Computed values

Compound, Symmetry, Theory, Result
Ca2MnO3(PO4), Cm, HSE06, magnitude of the largest Mn magnetic moment within atomic spheres 1.51 Bohr magnetons
Ca2Mn2Ge2N, C2/m, r2SCAN, modulus of rigidity 53.1 GPa; Young's modulus (Y) 128 GPa; Poisson coefficient 0.20; ρ_calc 4.67 g/cc; bulk modulus 71.4 GPa; universal anisotropy index A^U 0.40
K4LaNp3S8, R-3m, r2SCAN+rVV10, La atomic magnetic moment μ(La) 0.03 Bohr magnetons; Np atomic magnetic moment μ(Np) 3.66 Bohr magnetons
Mg4ReN5, I4, r2SCAN, conduction-band density-of-states effective mass 4.2 mₑ; Nc at 300 K 2.2e+20 per cm³; energy distance from the lowest conduction band to the next 0.69 eV; valence-band hole effective mass 1.9 mₑ; DOS effective mass m*_DOS (holes) 5.0 mₑ; effective valence band density of states (300 K) 2.8e+20 per cm³
Ag5AuF6, C2/m, r2SCAN, 4d orbital population per Ag atom (occupied states) 9.9; occupied Ag 4d band center relative to the valence band maximum -1.83 eV; 5d orbital population per Au atom (occupied states) 9.4; occupied Au 5d band center relative to the valence band maximum -2.86 eV; 2p orbital population per F atom (occupied states) 5.7; occupied F 2p band center relative to the valence band maximum -4.30 eV
Mg5AuGa2, Pbam, r2SCAN, modulus of rigidity 23.2 GPa; Young's modulus (Y) 61.0 GPa; Poisson coefficient 0.31; ρ_calc 4.94 g/cc; bulk modulus 54.1 GPa; universal anisotropy index A^U 0.60
La4RhPd3, Pmm2, r2SCAN, "ħω_p (intraband, unscreened) 4.19 eV; smallest principal Drude plasma energy ħω_p 3.49 eV; position of the lowest plasmon resonance 10.68 eV; solar energy absorption of an opaque layer 46 %; luminous transmittance of a 10 nm thick film 27 %; width of the hyperbolic frequency range 0.00 eV"
MgAs2O6, P-31m, r2SCAN shifted to the HSE06 gap, refractive index n (λ → ∞) 1.83; optical dielectric constant 3.37; n(589 nm) 1.86; Δn (long-wavelength limit) 0.081; 589 nm birefringence 0.084; Abbe coefficient 59